Computed values

Crystal & Space group & Method & Result \\
\hline
Na$_4$Ce$_3$SnS$_8$ & R$\bar{3}$m & r2SCAN meta-GGA & mean Bader basin volume (Na) 9.7 Å³; mean Bader basin volume (Ce) 19.7 Å³; mean Bader basin volume (Sn) 22.0 Å³; mean Bader basin volume (S) 33.7 Å³ \\
NbV$_6$Mo & Amm2 & r2SCAN meta-GGA & formation energy -0.01 eV/atom \\
Ca$_3$Mg$_3$In$_2$ & P$\bar{6}$2m & r2SCAN meta-GGA & plasma frequency 4.31 eV; rms Fermi velocity 6.46 ×10⁵ m/s; resistivity times mean free path 18.1 ×10⁻¹⁶ Ω m²; lowest plasma frequency 3.38 eV; highest plasma frequency 5.74 eV; resistivity times mean free path along best axis 11.0 ×10⁻¹⁶ Ω m² \\
LaY2PdPt2Sn3 & Amm2 & r2SCAN meta-GGA & states at the Fermi level per eV per atom of its element (La 5d) 0.37; states at the Fermi level per eV per atom of its element (La 4f) 0.040; states at the Fermi level per eV per atom of its element (Y 4d) 0.36; states at the Fermi level per eV per atom of its element (Pd 4d) 0.14; states at the Fermi level per eV per atom of its element (Pt 5d) 0.14; states at the Fermi level per eV per atom of its element (Sn 5s) 0.037 \\